Simulation summary

Task: estimate the PET-OMat-S (machine-learned potential) result for Au3Al2 (Pnma).
Answer: energy of formation -0.37 eV/atom